First-principles data

When adsorbed cyclo-CH(O)CH₂CHCHCHCHCH₂CH on the (111) surface of copper is calculated with r2SCAN+rVV10//rev-vdW-DF2 (remark: the same calculation in rev-vdW-DF2 missed its lab check), the formation energy (against H2O(g), CH4(g) and H2(g)) is 9.77 eV. When Al(CH3)I adsorbed on Al/Sc-terminated Al3Sc(111) is calculated with RPBE//rev-vdW-DF2 (remark: the same calculation in rev-vdW-DF2 missed its lab check), the formation energy (against Al(s), CH4(g), HI(g) and H2(g)) is -1.09 eV. When substitutional N on the O site in amorphous Ga-Zn-O (Ga:Zn = 2:1) (O site, d(O–Ga) = 1.81, 1.88 Å and d(O–Zn) = 1.99 Å in the pristine structure, E_F = E_CBM, chemical potentials from ½N₂ and ½O₂) is calculated with r2SCAN (remark: a learned potential made the glass; not checked against measurements, and a related check on crystals missed; one site in one model), the formation energy (charge +1) is 5.85 eV and the formation energy (charge -1) is 3.77 eV. We ran HISS on a-In₂O₃ + 1 H2O (incorporated molecularly or as 2 OH) (at a site beside a void where it rests at charge 0 as two hydroxyls, with O bonded to In at 2.20 Å, In at 2.23 Å, and O bonded to In at 2.20 Å, In at 2.35 Å, In at 2.42 Å, Fermi level at the conduction band minimum, against water vapour) (remark: a learned potential made the glass; not checked against measurements, and a related check on crystals missed; without dispersion; one site in one model) and found that its formation energy (charge 0) is -1.29 eV.